Calculated properties

| Crystal | Space group | System | Method | a_iso(¹⁴N) [MHz] | Dipolar hyperfine coupling T of ¹⁴N (A∥ = A_iso + 2T) [MHz] | ¹⁴N NQCC [MHz] | Voronoi spin population of the atom [electrons] |
|---|---|---|---|---|---|---|---|
| wurtzite aluminum nitride | #186 | V_N–Sc_Al pair, charge 0, spin 1/2, about Cs symmetry, nucleus: N with 4 Al at 1.89 to 1.92 Å, 3.58 Å from the atom with the most spin, mean of 2 alike | DD-PBE0 on HSE06 geometries | 5.69 | 0.69 | 0.44 | 0.014 |